Calculated properties

HSEsol gives S substituting for Br (next to 1 Ca and 2 Pb) in a sheet of Ca2PbBr6 (1 in 18) a CBM depth below vacuum of 6.53 eV.
GGA-PBEsol gives the CsCuF₃(101) surface [P4/mbm] (6.7 Å slab) (remark: doubtful) a CBM depth below vacuum of 5.25 eV.